Computed values

Ni2AlAs (space group Pmn21) by GGA-PBEsol (remark: doubtful: it includes the strain energy of another functional's geometry) → ΔEf -0.43 eV/atom